First-principles data

According to PBEsol ΔSCF on r2SCAN geometries, calcium incorporated on the hafnium sublattice adjacent to fluorine in an interstitial position (Ca_Hf–F_i) in monoclinic HfO2 (space group P21/c) (charge -3, atom: O with 3 Hf at 1.98 to 2.87 Å, 1 Ca at 2.32 Å, 1 F at 2.37 Å and 1 O at 2.41 Å, 2.3 Å from the defect) (remark: such values missed their lab check) has an O 1s BE shift referenced to the same crystallographic site in the pristine host of -1.43 eV and an O 1s core-level binding energy shift relative to the average over O sites in the perfect crystal of -1.66 eV. At the PBEsol ΔSCF on HSE06 geometries level, an O atom (bonded to 2 Ga at 1.89 Å and 1 In at 2.15 Å; 4.5 Å from the defect's centre; 1.1 Å into the amorphous In3GaZn2O8 from the interface) at an O vacancy (charge +2; 1.1 Å into the amorphous In3GaZn2O8 from the interface) in a stack of bilayer of a-Al2O3 on top of a-In3GaZn2O8 (remark: atoms' shifts narrowly missed their lab check; one small model of the interface; includes a wider rearrangement of the stack; not converged with the cell's size) shows an O 1s core-level shift relative to the same atom in the defect-free structure of 1.17 eV and a ΔE_B^initial(O 1s) vs. the same atom without the defect of 1.03 eV.